DFT results

## Co2O(PO4) [I41/amd]
DFT (r2SCAN) results
computed bandgap: 0.0 eV

## AlCuF4 [#14]
hybrid DFT (HSE06) results
formation energy per atom: -2.9 eV per atom